First-principles data

Task: estimate the DFT (PBEsol) result for CuAgCdSiS2Te2 (C2).
Answer: formation energy referenced to the Fmm2 phases of Cu2CdSiS2Te2 and Ag2CdSiS2Te2 -1.492 meV per atom